Calculated properties

formula, space group, case, theory, remark, result
Al4N3P, Pmm2, -, r²SCAN, -, "crystallographic density Dx 3.030 g/cc; mean nearest-neighbor separation 1.962 angstrom; unit-cell edge length a 3.266 angstrom; b 6.691 angstrom; c-axis lattice parameter 4.536 angstrom; ⟨dNN⟩ (P site, 4-fold coordination) 2.265 angstrom"
ordered Mg0.6Hg0.4Te, R3m, pressurized to 1 GPa, PET-MAD-S 1.6 (machine-learned potential), -, atomic volume 34 Å³ per atom
barium cadmium hydride (Ba2CdH6), P-3m1, fixed Ba2MgH6 cell, r²SCAN, -, ε(0) 17
GdPd2In, Fm-3m, "+2% biaxial strain in the (001) plane, other dimensions held", GGA-PBEsol, without LO-TO splitting, highest phonon wavenumber at q = 0 (without LO–TO splitting) 133 cm⁻¹
NbTiZnIn intermetallic, P4mm, -, HSE, -, density of states within about 0.2 eV of the Fermi energy 0.394 states/eV per atom; avg. Fermi velocity vF 4.914 10⁵ m/s; VRH shear modulus G 66.24 GPa; E_Hill 169.6 GPa; elastic stiffness constant C11 237.6 GPa; elastic stiffness constant C12 77.64 GPa
MgOsO4, P2/c, -, HSE, -, calculated Eg 0.0 eV
AlInO2, I4mm, -, SCAN, -, excess enthalpy over a mechanical mixture of I4/mmm InO and I4/mmm AlO -43.78 meV/atom
SrPdZn4 intermetallic, P-6m2, -, optB88-vdW, -, density of states within about 0.2 eV of the Fermi energy 0.518 states/eV per atom
magnesium indium tin nitride (MgIn2SnN4), I-42m, -, HSE12s, -, CBM effective mass 0.14 m0
CsRbCaCl2Br2, I4mm, -, r²SCAN, -, "relative permittivity εr (electronic contribution, averaged over directions) 2.566; long-wavelength refractive index n∞ averaged over polarisation directions 1.602; birefringence (ne − no) 0.012"
LaY2O4I, P4/mmm, -, HSE, -, CBM effective mass 0.76 m0
manganese platinum germanide (Mn2PtGe), P4/mmm, -2.4% [100] uniaxial strain, optB86b-vdW+SOC, -, calculated Eg 0.0 eV
KCu2VO4, I-42m, -, r²SCAN, -, CBM effective mass 1.05 m0
Hf3S4Te2, P3m1, -, r²SCAN, doubtful: it includes the strain energy of another functional's geometry, E_f -1.5 eV/atom
CuGa2AsS2, I-4m2, -2% uniaxial strain along [100], PET-MAD-S 1.6+D3(BJ) (machine-learned potential), without LO-TO splitting, highest phonon wavenumber at q = 0 (without LO–TO splitting) 348 cm⁻¹
antiperovskite Sr3NSb, Pm-3m, -, HSE, -, atomic volume 28 Å³ per atom